DFT results

compound & system & theory & remark & ΔE per added molecule (3.64 → 4.55 molecules/nm², ΔE < 0 favorable) [eV] \\
\hline
bare Cu(111) & ordered monolayer of the phosphonic acid C12H27O3P (R-PO(OH)2 → RPO3* + H2, R = dodecyl) & BEEF-vdW on rev-vdW-DF2 geometries & not checked against measurements; a small difference, which magnifies errors & -2.3 \\